Computed values

r²SCAN run on Gd3Mg2Au3In in Amm2 finished: average atomic basin volume of gadolinium from Bader analysis = 19.3 Å³, average atomic basin volume of magnesium from Bader analysis = 7.6 Å³, average atomic basin volume of gold from Bader analysis = 36.5 Å³, average atomic basin volume of indium from Bader analysis = 25.4 Å³
r²SCAN run on B2 HfPt in Pm-3m finished: average atomic basin volume of hafnium from Bader analysis = 13.0 Å³, average atomic basin volume of platinum from Bader analysis = 23.4 Å³
r²SCAN run on Fe4 Pd5 V1 in P4/mmm, tetragonal finished: average atomic basin volume of vanadium from Bader analysis = 10.5 Å³, average atomic basin volume of iron from Bader analysis = 11.2 Å³, average atomic basin volume of palladium from Bader analysis = 16.4 Å³
r²SCAN run on Au1 Ga1 V2 in P4/mmm, tetragonal finished: average atomic basin volume of vanadium from Bader analysis = 11.6 Å³, average atomic basin volume of gold from Bader analysis = 21.8 Å³, average atomic basin volume of gallium from Bader analysis = 15.0 Å³